Compound	Space group	Case	Theory	Remark	Result	expt.
Ru2Rh3Co3	P3m1, #156	Zn_Rh center (site 1 of 3), 16.7% Zn	PBEsol	doubtful	DOS within ~0.4 eV of EF 1.190 states/eV per atom; spin polarization near the Fermi level -17.95 %; total spin moment ms of the cell 10.63 Bohr magnetons	-
TiTaO4	I41md, #109	-	PBE	-	cell parameter a 6.741 angstrom; lattice parameter c 6.064 angstrom	-
wurtzite GaAs (10-10)	-	7.0 Å film	LDA	-	EA 4.03 eV	GaAs (cubic, F-43m): electron affinity = 4.07 eV
NbMoSe4	Cm, #8	two-dimensional (2D) nanosheet, 1 layer	r2SCAN+rVV10	-	DOS within ~0.2 eV of EF 0.616 states/eV per atom	-